{"compound": "low-density amorphous structure of InGaZnO4 at 5.24 grams per cubic centimetre", "system": "In atom (bonded to 6 O; 2.97 Å from the defect) at interstitial H (charge -1; as H on metal; nearest metals Ga at 1.6 Å, Zn at 2.4 Å, Zn at 2.4 Å, Zn at 2.8 Å and In at 3.0 Å)", "method": "LAK on r²SCAN geometries", "remark": "such values missed their lab check, which had only other elements; a learned potential made the glass; usually not the lowest form at this charge", "quadrupole coupling constant C_Q of ¹¹⁵In [MHz]": -156}